DFT results

r2SCAN meta-GGA run on NbPd6Au(100) slab (space group P4/mmm), terminated by 4 Pd, with NbPd2Au beneath and, on the other side, NbPd2Au-terminated, with 4 Pd beneath finished: mean surface energy = 1.87 J/m², mean tensile surface stress averaged over directions = 2.3 N/m
r2SCAN meta-GGA run on Ru3Si(100) slab (space group P4/mmm), terminated by Si (out of RuSi), with 2 Ru beneath and, on the other side, terminated by Ru (out of RuSi), with 2 Ru beneath finished: mean surface energy = 2.89 J/m², mean tensile surface stress averaged over directions = 3.5 N/m
r2SCAN meta-GGA run on Sc2MnRh5B2(110) slab (space group P4/mbm), terminated by 2 Mn, with ScRh2 beneath and, on the other side, ScRh2-terminated, with B beneath finished: mean surface energy = 2.17 J/m², mean tensile surface stress averaged over directions = 2.4 N/m
r2SCAN meta-GGA run on Zr2FeNiIr2Al2(101) slab (space group P-4m2), terminated by 2 Zr, with 2 Ir beneath and, on the other side, FeNi-terminated, with 2 Al beneath finished: mean surface energy = 1.96 J/m², mean tensile surface stress averaged over directions = 3.0 N/m